DFT results

We ran r²SCAN on a (101)-oriented surface of HfSn₄O₁₀ in Pmma, no. 51 and found that its γ_surf is 1.44 J/m^2. We ran r²SCAN+rVV10 on ZnMoTeO₆ in P2₁2₁2, no. 18 and found that its net magnetization is 0.00 μ_B/atom. We ran r²SCAN+rVV10 on the (10-12) surface of GdW3(N3)24 in P3 (remark: perhaps lowered by a distortion) and found that its γ_surf is 0.13 J/m^2. We ran r²SCAN on the (100) surface of SrCu7O12 in Im-3 and found that its work function φ is 6.02 eV. We ran r²SCAN on Li3BiZn2O6 in C2/m and found that its average volume per atom is 10.1 Å³/atom. We ran r²SCAN on a (100)-oriented surface of Ba₂YReO₆ in Fm3̄m, no. 225 (remark: on the BaO side of (100), with the saddle 0.10 eV below the gas) and found that its Ea(H₂(g) dissociative adsorption, r2SCAN) is 0 eV. When Hg₃Ti₅Br₁₀ in Cm, no. 8 (start: r²SCAN) is calculated with GW (G0W0@r²SCAN), the calculated energy band gap is 1.01 eV. When NiHf₁₅O₃₂ in P1, no. 1 is calculated with r²SCAN, the calculated energy band gap is 1.31 eV. We ran r²SCAN on GdY₁₇Ga₆O₃₆ in Cm, no. 8 and found that its bulk modulus K is 150 GPa. We ran r²SCAN on a (112̄0)-oriented surface of Ti₄Ru₃ in R3̄, no. 148 and found that its work function φ is 3.73 eV. We ran r²SCAN on a (511)-oriented surface of RhPdAuIn₂ in Cmmm, no. 65 and found that its molecular H₂ adsorption energy (DFT, r2SCAN) is -0.54 eV. When FeCr₃N₂ in P4/nmm, no. 129 is calculated with r²SCAN, the calculated density is 6.57 g cm⁻³, the energy above the lowest-energy combination of other phases is 70 meV atom⁻¹, the crystal binding energy relative to isolated atoms is 4.62 eV/atom and the density of states at the Fermi level is 0.30 per eV per atom. We ran HSE on Cu2NiAlS4 in P-42m and found that its calculated energy band gap is 0.00 eV. When ZrO₂ in Pbca, no. 61 is calculated with r²SCAN, the surface energy weighted by Wulff facet area fractions is 1.37 J/m^2, the percentage of total facet area from the dominant form in the equilibrium morphology is 32 %, the equilibrium crystal shape (ECS) flatness is 1, the elongation of the Wulff shape is 1.04, the sphericity (Wulff construction) is 0.94 and the 5 nm particle formation energy is -3.608 eV/atom. In the lab, ZrO2 (amorphous) shows a mean surface energy of 0.5 J/m² (surface in air, drop solution calorimetry). When the (21-1) surface of TaSbO5 in P2/c is calculated with r²SCAN, the γ_surf is 1.23 J/m^2. When H₂Si₂O₃ in R3̄m, no. 166 is calculated with r²SCAN+D4, the calculated density is 2.09 g cm⁻³ and the energy above the lowest-energy combination of other phases is 28 meV atom⁻¹. Measurements on H2Si2O3 (R-3) find a density of 1.88 g/cm³ (293 K). When Zn₃BeTe₄ in P3m1, no. 156 is calculated with r²SCAN+rVV10, the average volume per atom is 26.7 Å³/atom. We ran r²SCAN on pyrochlore In₂Ru₂O₇ and found that its modulus of rigidity is 91 GPa and its modulus of elasticity in tension is 239 GPa. When LiLaOTe in P4/nmm is calculated with HSE, the calculated lowest direct bandgap is 3.12 eV and the calculated energy gap including spin-orbit interaction is 2.66 eV. We ran HSE on ordered CuGaGe₀.₅Si₀.₅S₄ in C2, no. 5 and found that its ΔHf is -0.64 eV/atom. When Na₃Y₄AgSe₄S₄ in C2/m, no. 12 is calculated with HSE, the calculated energy band gap is 2.58 eV. When Fe2CoNi3 in P4/mmm is calculated with r²SCAN, the ΔHf is -0.06 eV/atom. We ran r²SCAN on Sc₃ZnC in Pm3̄m, no. 221 and found that its calculated density is 3.89 g cm⁻³, its energy above the lowest-energy combination of other phases is 9 meV atom⁻¹, its crystal binding energy relative to isolated atoms is 4.75 eV/atom and its density of states at the Fermi level is 0.59 per eV per atom. We ran r²SCAN on a (100)-oriented surface of Cu₂BeSnS₄ in I4̄, no. 82 and found that its γ_surf is 0.87 J/m^2. When MoP in P-6m2 is calculated with r²SCAN, the modulus of rigidity is 146 GPa and the modulus of elasticity in tension is 363 GPa. We ran r²SCAN on a (201̄)-oriented surface of CaGe₄O₉ in C2, no. 5 and found that its γ_surf is 1.27 J/m^2. We ran r²SCAN on a (130)-oriented surface of Ti₂VN₃ in Immm, no. 71 and found that its work function φ is 2.91 eV. We ran r²SCAN+rVV10 on Zn₅TeS₆ in C2/c, no. 15 and found that its net magnetization is 0.00 μ_B/atom. When Li₃VO₄ in Pmn2₁, no. 31 is calculated with r²SCAN, the net magnetization is 0.00 μ_B/atom. When ordered ZnTe₀.₂₅Se₀.₇₅ in P3m1, no. 156 is calculated with HSE06 with spin-orbit coupling, the calculated energy band gap is 1.24 eV. When NaSr₇Ge₈O₂₄ in Pm3̄m, no. 221 is calculated with r²SCAN, the modulus of rigidity is 128 GPa and the modulus of elasticity in tension is 315 GPa. When CsSbTe2 in R3m is calculated with r²SCAN+rVV10, the equilibrium crystal shape (ECS) flatness is 1 and the elongation of the Wulff shape is 1.13.